MgV2Rh3 (P4/mmm), (110) face, 8.0 Å thick by HSE12 (remark: doubtful) -> D(E) averaged from about 0.2 eV below to about 0.2 eV above EF 0.417 states/eV per atom
Ag2Cu3Al8 (Cmmm) by AM05 -> D(E) averaged from about 0.4 eV below to about 0.4 eV above EF 0.255 states/eV per atom
K2NbRuO6 (Fm-3m), neutral O vacancy, 30-atom cell, from the pure elements by HSE06 (remark: doubtful: it includes the strain energy of another functional's geometry) -> defect formation energy 1.8 eV
rhombohedral BiAlO3, Au at the Al position, 1 of 8 replaced by LDA -> M_tot per cell 1.998 μ_B, largest single-site spin moment (m_max) 0.865 μ_B
Sc4In3N7 (R3) by MACE-MPA-0+D3(BJ) (machine-learned potential) -> incompressibility 191 GPa
Fe7Pt6Pd (P4/mmm), Ru at the Fe position (site 1 of 4), 7.14% Ru doping by r2SCAN -> D(E) averaged from about 0.4 eV below to about 0.4 eV above EF 0.608 states/eV per atom, spin polarization P close to the Fermi level -38.11 %, M_tot per cell 45.46 μ_B, largest single-site spin moment (m_max) 3.287 μ_B
1T-HfSe2 (P-3m1), sheet, 4 layers by rev-vdW-DF2 -> average electron effective mass 0.34 mₑ
Cs2ThI6 (P-3m1) by HSE06 -> enthalpy of formation -1.7 eV/atom
Mg4CdTe5 (R3m) by PBEsol (remark: without LO-TO splitting) -> highest optical phonon frequency at Γ 277 cm⁻¹
Si5C (P2/m), neutral C vacancy, cell size N_atoms = 24 by r2SCAN -> largest displacement magnitude among host-lattice atoms 1.849 Å
FeNiGe (P-62m) by HSE06 (remark: doubtful: it includes the strain energy of another functional's geometry) -> enthalpy of formation -0.2 eV/atom
Ga2SbAs (Cm) by r²SCAN+D4 -> calculated band-gap energy 0.2 eV; vs lab value: GaAs0.5Sb0.5 (alloy, F-43m): band gap 0.81 eV
AgGa2Al3 (C2/m), (010) face, 4.3 Å thick by r2SCAN -> mean NN distance 2.788 Å, extent of the slab's atomic coordinates along the surface normal 2.939 Å, min. internuclear distance 2.757 Å
GeO (Pmn21), sheet, 2 layers by rVV10 -> cleavage energy 0.4 J/m²
Sr12Si3GeO4 (Pm) by PBEsol -> E_mix (ref. Sr3SiO and Sr3GeO, both Pnma) 0.008 meV atom⁻¹
TiSi6C7 (Imm2) by PBEsol (remark: doubtful) -> static εr 13
CsVSe2 (C2/c), (100) face, 10.5 Å thick by HSE06 (remark: doubtful: it includes the strain energy of another functional's geometry) -> surface energy 0.2 J/m²
In3Al2As5 (C2/m), neutral As vacancy (site 1 of 3), cell size N_atoms = 30 by HISS -> D(E) averaged from about 0.4 eV below to about 0.4 eV above EF 0.238 states/eV per atom
Mg2AlNb6C3 (Cm) by HSE03 -> volume 15 Å³ per atom
In2Ga2Al3N7 (R3m), Si substituting for Al (site 2 of 3), 16.7% Si by HSE06 (remark: doubtful) -> M_tot per cell 0.300 μ_B, largest single-site spin moment (m_max) 0.040 μ_B
Ca2PdAl3 (R-3m), neutral Al vacancy, cell size N_atoms = 24 by PBEsol -> D(E) averaged from about 0.4 eV below to about 0.4 eV above EF 0.493 states/eV per atom
CsYIn2Br6 (R3), I at the Br position (site 1 of 2), 1 of 18 replaced by MACE-MPA-0 (machine-learned potential) -> energy of substitution 0.5 eV
Zr2CuZn6 (P-3m1), (10-10) face, 9.3 Å thick by HSE06 -> calculated band-gap energy 0.0 eV
MgHgTe2 (Pmn21), (100) face, 11.5 Å thick by HISS+SOC -> calculated band-gap energy 2.1 eV
Ti2CdAu (P21/m) by r2SCAN -> calculated band-gap energy 0.0 eV
Sc3BC3 (P4/mmm), (110) surface, 7.0 Å film by HSE06 (remark: doubtful: it includes the strain energy of another functional's geometry) -> surface energy 1.2 J/m²
Ga4BAs3Sb2 (R3m), neutral H interstitial, cell size N_atoms = 40 by HSE06 -> calculated HOMO-LUMO energy gap ΔEHL 0.119 eV
IrCo4Pt (P-3m1), (10-10) face, 11.3 Å thick by HSE06 (remark: doubtful: it includes the strain energy of another functional's geometry) -> surface energy 1.8 J/m²
CaRuSn (P4/nmm), (100) face, 13.5 Å thick by r2SCAN -> surface energy 1.2 J/m²
triclinic La2W2O9 by HSE06 -> calculated width of the largest electronic gap close to EF 4.634 eV, calculated HOMO-LUMO energy gap ΔEHL 4.634 eV
MnFe2PdNi2 (P4/mmm), (110) face, 5.5 Å thick by HSE06 (remark: doubtful: it includes the strain energy of another functional's geometry) -> surface energy 1.7 J/m²
skutterudite IrAs3, Ru at the Ir position, 1 of 8 replaced by HSE06 -> calculated width of the largest electronic gap close to EF 0.597 eV, calculated HOMO-LUMO energy gap ΔEHL 0.000 eV